First-principles data

Compound & Symmetry & Case & Method & Remark & Result & lab value \\
\hline
Cd3 Se2 Te1 (010) surface & Cc & 11.4-Å-thick slab & DFT-HSE06 & - & avg. NN distance r_NN 2.640 Å; height difference between the highest and lowest nuclei in the film 9.773 Å; minimum nearest-neighbour distance 2.539 Å & - \\
Ba1 Bi1 Li4 Sb1 & P2/m & - & DFT-PBEsol & doubtful & CBM effective mass 0.36 m₀ & - \\
CoCu2Al4 & R-3m & neutral Co vacancy, 28-atom cell & PBEsol+DMFT & - & largest screened d-shell local moment in the paramagnetic phase 0.389 Bohr magnetons; maximum instantaneous local moment of a d shell 1.370 Bohr magnetons & - \\
SrLa4Ag5 & P4/mmm & - & PET-MAD-S 1.6 (machine-learned potential) & - & arithmetic mean of the Voigt and Reuss shear moduli 11.28 GPa; VRH-averaged elastic modulus E 31.28 GPa; C11 53.43 GPa; C12 41.35 GPa; C13 41.80 GPa; C33 56.94 GPa & - \\
Al3 As4 Ga2 P1 & Imm2 & - & DFT-PBEsol & - & ΔE_f -0.40 eV/atom & - \\
K1 Li1 S1 & - & film, in (100) orientation,, ~13 Å thick, outermost K replaced by Na & DFT-PBEsol & - & IP 4.68 eV & - \\
Co5 Fe1 (10-10) surface & P-3m1 & 10.2-Å-thick slab & HSE12s & doubtful: the cells may differ in a second way, such as a distortion that only some of them made, so their differences needn't come from the stated change & work function Φ 4.32 eV & - \\
Mg6YAg4 & P-6m2 & neutral Ag vacancy (9-fold site), 33-atom cell, from the pure elements & DFT (LDA) & doubtful: the cell isn't fully relaxed & formation energy E_f 0.62 eV & - \\
Sr2PdCu3Sn4 & P-4m2 & - & DFT-r2SCAN & - & electronic density of states near the Fermi level (within about 0.4 eV) 0.415 states/eV per atom & - \\
Mg2 Nb1 Pd3 & P4/mmm & - & PET-OMat-S (machine-learned potential) & - & ΔE_f -0.56 eV/atom & - \\
Ge3 In1 Pd4 Y2 & C222 & - & DFT-HSE06 & - & electronic density of states near the Fermi level (within about 0.4 eV) 0.451 states/eV per atom & - \\
Ba2Pt2Al & R-3m & - & r2SCAN+D3(BJ) & - & average volume per atom 32.2 Å³ per atom & - \\
Bi1 Sb2 Sc1 Se6 & Cm & - & HISS & - & CBM effective mass 0.31 m₀ & - \\
hexagonal WSi2 & P6_222 & Sr incorporated on the W sublattice (SrW), 1 of 9 replaced & BEEF-vdW & doubtful: it includes the strain energy of another functional's geometry & substitution energy 4.43 eV & - \\
inverse Heusler Fe2CoAl & - & - & DFT-HSE06 & - & electronic density of states near the Fermi level (within about 0.2 eV) 0.509 states/eV per atom; spin polarisation of the electronic states near the Fermi level -52.95 %; max. atomic spin moment m_s 2.949 Bohr magnetons & - \\
Hg1 S3 Sn2 (100) surface & I4/mmm & 7.9-Å-thick slab & r2SCAN+SOC & - & conduction band minimum below the vacuum level 3.54 eV & - \\
As1 Ga1 In1 N1 & Pmc2_1 & - & DFT-PBEsol & - & average volume per atom 18.6 Å³ per atom & - \\
Ni4 P2 Ta1 (001) surface & P4_2/mnm & 3.5-Å-thick slab & DFT-r2SCAN & - & electronic density of states near the Fermi level (within about 0.2 eV) 0.794 states/eV per atom & - \\
Pb1 S1 Se1 Sn1 (010) surface & Cm & 8.5-Å-thick slab & DFT-r2SCAN & - & conduction band minimum below the vacuum level 4.03 eV & - \\
Cd3 Cl3 P1 & Pm & Zn incorporated on the Cd sublattice (ZnCd) (site 2 of 3), 1 of 12 replaced & AM05 & - & theoretical largest eigenvalue gap in the neighborhood of the Fermi level 1.424 eV; theoretical energy gap between occupied and unoccupied states 1.424 eV & undoped Cd3 Cl3 P1 (phase not stated): optical gap = 2.7 eV (UV-visible absorption) \\
T′-La2CuO4 & I4/mmm & Lu incorporated on the La sublattice (LuLa), 1 of 10 replaced & r2SCAN+D3(BJ)-ATM+SOC & - & electronic density of states near the Fermi level (within about 0.4 eV) 0.141 states/eV per atom & - \\
Mn1 Ti2 Zr1 (110) surface & P4/mmm & 8.5-Å-thick slab & HSEsol & - & work function Φ 4.08 eV & - \\
In2Ga8P5Sb5 & Cm & neutral P-on-In antisite (next to 2 P and 2 Sb), 40-atom cell, from the pure elements & DFT-HSE06 & - & formation energy E_f 2.11 eV & - \\
Cu2 La3 & I4/mmm & - & MACE-MPA-0 (machine-learned potential) & - & arithmetic mean of the Voigt and Reuss shear moduli 17.68 GPa; VRH-averaged elastic modulus E 46.20 GPa; C11 64.03 GPa; C12 33.28 GPa; C13 27.86 GPa; C33 54.23 GPa & - \\
stannite-type CuZn2InS4 (100) surface & - & 13.6-Å-thick slab & DFT-r2SCAN & - & IP 5.24 eV & - \\
Br6 Na1 Ta1 & C2/m & 2D form, 1L nanosheet & vdW-DF-cx & doubtful & CBM effective mass 1.65 m₀ & - \\
Mg3MoN4 & C2/m & (110) surface, 11.2 Å film & AM05 & - & conduction band minimum below the vacuum level 2.33 eV & - \\
I2 O1 Th1 & R3m & neutral O-site vacancy (VO), 28 atoms/cell & HSE06+D3(BJ) & - & theoretical largest eigenvalue gap in the neighborhood of the Fermi level 1.666 eV; theoretical energy gap between occupied and unoccupied states 1.012 eV & - \\
Fe1 Ga1 Ge1 (010) surface & Fddd & 6.4-Å-thick slab & DFT-r2SCAN & - & magnetization M 0.79 μB per atom & - \\
H6 Pd1 Rb2 & Fm-3m & Sr incorporated on the Rb sublattice (SrRb), 1 of 8 replaced & DFT-PBEsol & doubtful & total spin magnetic moment of the cell 0.087 Bohr magnetons; max. atomic spin moment m_s 0.004 Bohr magnetons & - \\
Sr2Ag6In & P-3m1 & - & PET-MAD-S 1.6 (machine-learned potential) & - & ΔE_f -0.22 eV/atom & - \\
Cu & R-3m & - & DFT-HSE06 & - & theoretical E_gap 0.00 eV & Cu (Fm-3m): band gap = 0 eV (a metal, no gap) \\